At the r2SCAN+rVV10 level, tetragonal La2Sc2Bi2P in No. 139 shows a volume-normalized absorption cross section of a small nanosphere in water (400–700 nm) of 13 μm²/μm³ and a volume-normalized absorption cross section of a small nanosphere in water (700–1350 nm) of 9.4 μm²/μm³. According to r2SCAN meta-GGA, Y5Fe2B6 in R-3m has an Y 4d orbital occupancy per atom of 2.1, a normalized first moment of the occupied Y 4d projected density of states about EF of -1.63 eV, a Fe 3d orbital occupancy per atom of 6.8, a normalized first moment of the occupied Fe 3d projected density of states about EF of -1.91 eV, a B 2p orbital occupancy per atom of 2.5 and a normalized first moment of the occupied B 2p projected density of states about EF of -4.37 eV. At the r2SCAN meta-GGA level, hexagonal Mg7Ga in No. 187 shows a heat of formation of -0.03 eV per atom. According to r2SCAN meta-GGA, tetragonal Mg2Pt9In in No. 123 has a principal component of the electric field gradient at the magnesium site of -0.04 ×10²¹ V/m², a principal component of the electric field gradient at the indium site of 1.36 ×10²¹ V/m², an electric field gradient asymmetry η at the indium nucleus of 0.00, a size of the In NMR quadrupolar coupling CQ of 25.3 MHz and a highest In NQR frequency of 4.22 MHz.